- RbLuF4 (Pmma): r²SCAN, of the electrons alone, at long wavelengths birefringence 0.005, refractive index n 1.446
- orthorhombic ordered Sb2Te0.5S2.5 (Pmn21, No. 31): r²SCAN+D4, without spin-orbit coupling, over all directions m_e* 0.51 mₑ
- trigonal Hf(SeO3)2 (P-3, No. 147): r²SCAN clamped-ion dielectric permittivity ε(∞) 3.58
- monoclinic RbKFe2Si2O8 (P21, No. 4): r²SCAN+U+rVV10 calculated direct band gap 3.25 eV, calculated band gap with SOC 3.24 eV